Computed values

According to r²SCAN, Zr4C2SCl3 (space group P-3m1) has a bulk modulus of 43 GPa.
At the r2SCAN+rVV10 level, a (201)-oriented surface of RaN2O6 (space group Pnma, #62) shows a surface energy of 0.32 J/m².
According to r²SCAN, the (102) surface of ThTcGaH2 (space group Cmcm) has a work function of 3.99 eV.
At the r2SCAN+rVV10 level, a (100)-oriented surface of Al2Ir4Ta3Sb3 (space group Fmm2, #42) shows a surface energy of 2.23 J/m².
At the r2SCAN+U level, rutile TiO2 (space group P42/mnm) shows a bulk modulus of 235 GPa. In the lab, TiO2 (P42/mnm) shows a bulk modulus of 209 GPa (rutile, from high-pressure experiments).
At the r²SCAN level, LiBa2AgTe2F2 (space group Pccm) shows a density of 5.68 g/cm³, an energy above competing phases of 24 meV/atom and a cohesive energy of 4.25 eV/atom.
At the r2SCAN+rVV10 level, Y3SbTe6 (space group C2/m) shows a magnetic moment of 0.00 μB per atom.
At the r²SCAN level, a (10-11)-oriented surface of Zr30In5CBi18 (space group P-31m, #162) shows a surface energy of 1.14 J/m².
According to r²SCAN, Mn4Ni5Al3 (space group P3m1) has a formation energy of -0.43 eV per atom.
At the r²SCAN level, Cd2Ti3B4 (space group P-3m1, #164) shows a volume of 12.2 Å³ per atom.
According to r2SCAN+rVV10, MgSiB3 (space group P-3m1) has a formation energy of -0.01 eV per atom.
At the r²SCAN level, Nd5NSe4 (space group R-3m, #166) shows a volume of 24.4 Å³ per atom.
According to r²SCAN, a (10-11)-oriented surface of PdBaAs (space group P63/mmc, #194) has a work function of 2.99 eV.
According to r2SCAN+U, La15Cu16AlO48 (space group Cm) has a magnetic moment of 0.00 μB per atom.
At the a hydrogen-like model (on r2SCAN's band mass) level, the hydrogen interstitial (H_i) in WN2 (space group P6422, #181) (remark: a hydrogen-like estimate) shows a defect's donor level, below the conduction-band bottom of 0.01 eV and a defect's deepest level, from the nearer band edge of 0.01 eV.
At the r²SCAN level, Zn3Sr4Si3O13 (space group P-43n, #218) shows a magnetic moment of 0.00 μB per atom.
At the r²SCAN level, the (110) surface of Zr5Te4 (space group I4/m) shows a surface energy of 0.49 J/m².
At the r²SCAN level, a (0001)-oriented surface of Al4Ti2C5 (space group R-3m, #166) shows a surface energy of 1.12 J/m².
At the r2SCAN+U level, MgMnSiO4 (space group Pnma) shows a volume of 11.1 Å³ per atom.
According to r²SCAN, WCaO4 (space group Cmc21, #36) (no spin) has a calculated least direct gap of 3.02 eV.
At the r²SCAN level, a (01-11)-oriented surface of CoFe2 (space group P-3m1, #164) shows a surface energy of 2.89 J/m².
At the RPBE against the same mixture relaxed again level, BaCu4Ag (space group Cmmm) (compare: mixture) shows an energy in RPBE above the mixture of its competing phases of 69 meV per atom.
According to r²SCAN, Cd2Cs2AsTeCl (space group I4mm, #107) has a shear modulus of 8 GPa and a Young's modulus of 20 GPa.
According to r²SCAN, Rb2Mg7Mo12O32 (space group R-3m) has a volume of 12.0 Å³ per atom.
At the r²SCAN level, the (31-2) surface of CaSc2Hf2N5 (space group C2/m) shows a surface energy of 1.34 J/m².
At the r²SCAN level, Nb12KC8Se8 (space group P3m1, #156) shows a formation energy of -0.83 eV per atom.
At the learned potential, on a structure that it relaxed and DFT didn't level, the (110) surface of Ti3MoGa4 (space group I4/mmm) shows an adsorption energy of CO by a learned potential, on a structure that it relaxed and DFT didn't of -1.56 eV.
According to r2SCAN+rVV10, BiSnNi3 (space group Pnma, #62) has a volume of 15.5 Å³ per atom.
According to r²SCAN, PtYAs (space group P-6m2, #187) has a density of 9.78 g/cm³, an energy above competing phases of 12 meV/atom, a cohesive energy of 5.59 eV/atom and a states at Fermi level of 0.35 per eV per atom.
At the r²SCAN level, TaAsO4 (space group P21/c, #14) shows a density of 6.59 g/cm³, an energy above competing phases of 33 meV/atom and a cohesive energy of 6.00 eV/atom.
According to r2SCAN+rVV10, a (01-15)-oriented surface of Th3N4 (space group R-3m, #166) (remark: about 1.2 eV more on a face of like energy) has a semilocal ionisation energy of 3.49 eV and a semilocal electron affinity of 1.76 eV.
At the r²SCAN level, Cu6SeS2 (space group Fd-3m, #227) shows a magnetic moment of 0.00 μB per atom.